| crystal | system | method | remark | result |
|---|---|---|---|---|
| low-density amorphous structure of InGaZnO4 at 5.24 grams per cubic centimetre | O atom (neighbours Zn at 1.99 Å (which has 4 O), In at 2.14 Å (4 O), In at 2.16 Å (4 O), In at 2.38 Å (6 O); 2.74 Å from the defect) at an O vacancy (charge +1; the missing O was bonded to 2 In and 2 Zn; nearest metals In at 2.2 Å, Zn at 2.4 Å, In at 2.5 Å, Zn at 2.6 Å and Ga at 3.7 Å) | LAK on r²SCAN geometries | a learned potential made the glass; this form is never the stable one in HSE06 | s-orbital spin population in the atom's PAW sphere 0.007 electrons; p component of the local spin magnetization in the PAW sphere 0.046 electrons |
| non-crystalline In–Ga–Zn oxide with [In]:[Ga]:[Zn] = 1:3:2 | O atom (neighbours Zn at 1.83 Å (which has 3 O), Ga at 1.85 Å (4 O), In at 2.30 Å (5 O); 2.68 Å from the defect) at an O vacancy (charge +1; the missing O was bonded to 2 In and 2 Zn; nearest metals In at 1.9 Å, In at 2.3 Å, Zn at 2.3 Å, Zn at 2.4 Å and Zn at 3.4 Å) | r²SCAN | a learned potential made the glass; this form is never the stable one in HSE06 | s-orbital spin population in the atom's PAW sphere 0.013 electrons; p component of the local spin magnetization in the PAW sphere 0.033 electrons |
| amorphous In-Ga-Zn oxide (In:Ga:Zn = 1:1:2) | Zn atom (neighbours O at 1.96, 1.98, 2.03 and 2.03 Å; nearest metal Zn at 3.08 Å; 2.02 Å from the defect) at an O vacancy (charge +1; the missing O was bonded to 2 Ga and 1 Zn; nearest metals Ga at 1.5 Å, Ga at 1.8 Å, Zn at 2.0 Å, In at 3.2 Å and Zn at 3.2 Å) | LAK on r²SCAN geometries | a learned potential made the glass; the structure isn't a minimum in HSE06; this form is never the stable one in HSE06 | s-orbital spin population in the atom's PAW sphere -0.004 electrons; p component of the local spin magnetization in the PAW sphere -0.002 electrons; d component of the site-projected spin magnetisation (PAW sphere) 0.011 electrons |
| non-crystalline In–Ga–Zn oxide with [In]:[Ga]:[Zn] = 3:1:1 | Zn atom (neighbours O at 1.90, 1.92, 2.07 and 2.11 Å; nearest metal In at 3.08 Å; 4.74 Å from the defect) at an O vacancy holding two H (charge +1; as two H on metals; the missing O was bonded to 1 In and 3 Zn; nearest metals Zn at 2.0 Å, Zn at 2.1 Å, In at 2.2 Å, Zn at 2.8 Å and Zn at 3.3 Å) | LAK on r²SCAN geometries | a learned potential made the glass; the structure isn't a minimum in HSE06; this form is never the stable one in HSE06 | s-orbital spin population in the atom's PAW sphere -0.002 electrons; p component of the local spin magnetization in the PAW sphere 0.002 electrons; d component of the site-projected spin magnetisation (PAW sphere) 0.012 electrons |